DFT results

Task: estimate the r²SCAN+rVV10 result for EtNH2 adsorbed on Si(111), with one H on each top Si atom (coverage 0.87 per nm², intact).
Answer: slab deformation energy 0.01 eV, deformation energy of the adsorbate 0.00 eV, adsorbate-slab interaction energy, excluding deformation energies -0.24 eV and nonlocal dispersion contribution to the adsorption energy -0.17 eV

Task: estimate the r²SCAN+rVV10 result for MoF$_6$ adsorbed on fluorinated bixbyite Y$_2$O$_3$(111) with 3.1 bridging F per nm² (coverage 0.52 per nm², intact) (remark: partly dissociated, with a bond stretched by over 18%; a bond of the surface opens).
Answer: slab deformation energy 3.35 eV, deformation energy of the adsorbate 3.97 eV, adsorbate-slab interaction energy, excluding deformation energies -10.39 eV and nonlocal dispersion contribution to the adsorption energy -0.43 eV

Q: What does r²SCAN+rVV10 give for trisilylamine adsorbed on bare monoclinic HfO2(001) (coverage 0.95 per nm², intact) (remark: the surface is metastable, as it has a lower form; at best metastable, as a reacted form is lower in r2SCAN+rVV10; a bond of the surface opens)?
A: The slab deformation energy is 1.35 eV, the deformation energy of the adsorbate is 2.43 eV, the adsorbate-slab interaction energy, excluding deformation energies is -5.83 eV and the nonlocal dispersion contribution to the adsorption energy is -0.45 eV.

Task: estimate the r²SCAN+rVV10 result for NF$_3$ adsorbed on fluorinated bixbyite In$_2$O$_3$(111) with 3.4 bridging F per nm² (coverage 0.56 per nm², intact) (remark: at best metastable, as a reacted form is lower in r2SCAN+rVV10).
Answer: slab deformation energy 0.01 eV, deformation energy of the adsorbate 0.02 eV, adsorbate-slab interaction energy, excluding deformation energies -0.47 eV, nonlocal dispersion contribution to the adsorption energy -0.21 eV, zero-point energy change upon adsorption (ΔZPE) 0.03 eV and harmonic wavenumber of the highest-frequency adsorbate mode 1071 cm-1

Q: What does r²SCAN+rVV10 give for GaMe3 adsorbed on α-cristobalite SiO2(101) with 4.9 Cl per nm² (coverage 0.61 per nm², intact) (remark: at best metastable, as a reacted form is lower in r2SCAN+rVV10)?
A: The slab deformation energy is 0.03 eV, the deformation energy of the adsorbate is 0.01 eV, the adsorbate-slab interaction energy, excluding deformation energies is -0.43 eV and the nonlocal dispersion contribution to the adsorption energy is -0.29 eV.

Task: estimate the r²SCAN+rVV10 result for N2O adsorbed on fluorinated anatase TiO2(101), with 5.2 terminal F and 5.2 bridging F per nm² (coverage 0.86 per nm², intact).
Answer: slab deformation energy 0.01 eV, deformation energy of the adsorbate 0.00 eV, adsorbate-slab interaction energy, excluding deformation energies -0.25 eV, nonlocal dispersion contribution to the adsorption energy -0.14 eV, zero-point energy change upon adsorption (ΔZPE) 0.02 eV and harmonic wavenumber of the highest-frequency adsorbate mode 2342 cm-1

Task: estimate the r²SCAN+rVV10 result for acetic acid adsorbed on Ge(100)-(2×1), with one SH and one H on each dimer, and every SH on the same side of the row (coverage 0.78 per nm², intact).
Answer: slab deformation energy 0.07 eV, deformation energy of the adsorbate 0.04 eV, adsorbate-slab interaction energy, excluding deformation energies -0.74 eV and nonlocal dispersion contribution to the adsorption energy -0.21 eV

Q: What does r²SCAN+rVV10 give for PH$_3$ on GaN(10$\bar{1}$0) with each top-layer Ga capped by one F and each top-layer N by one H (coverage 1.01 per nm², intact)?
A: The slab deformation energy is 0.02 eV, the deformation energy of the adsorbate is 0.01 eV, the adsorbate-slab interaction energy, excluding deformation energies is -0.47 eV, the nonlocal dispersion contribution to the adsorption energy is -0.15 eV, the zero-point energy change upon adsorption (ΔZPE) is 0.04 eV and the harmonic wavenumber of the highest-frequency adsorbate mode is 2445 cm-1.